Calculated properties

As1 Ga1 in F-43m, No. 216, Ni substituting for Ga at the As core of the full 60° dislocation, Burgers vector 1/2⟨110⟩, line along ⟨110⟩, glide plane (111), core structure: glide set, with a 5/7 ring and a single period, one defect per 16.0 Å of line by HSE06 on r2SCAN geometries (remark: not checked against measurements) -> equilibrium charge state q at the dislocation core for E_F = E_VBM + E_g/2 -1 e, most stable charge state in the bulk with the Fermi level at mid-gap -1 e, ε(0/-1) − E_VBM in the bulk 0.11 eV, ε(-1/-2) − E_VBM in the bulk 1.26 eV